formula	functional	remark	0 K thermochemical limit for the reaction [eV]
gas-phase ion-pair formation e⁻ + MoO(NMe2) → Mo(NMe2)⁺ + O⁻ + e⁻	ωB97M-V//ωB97X-D3(BJ)	not checked against measurements	11.22
dissociative ionization of gas-phase SiH₂(OH₂) by electron impact to give SiH(OH₂)⁺ + H + 2e⁻	r²SCAN-D4//ωB97X-D3(BJ)	not checked against measurements	9.76